First-principles data

Calculations on the (010) surface of VMoAs4 (Cm) (6.5 Å film) with r²SCAN+SOC (remark: doubtful: it includes the strain energy of another functional's geometry) yield a specific surface energy of 1.46 J m⁻².